Calculated properties

## InAl₃Ga₂N₆ in #1
GGA-PBEsol results
formation energy referenced to the R3 phases of InGa₅N₆ and InAl₅N₆: 4.522 meV atom⁻¹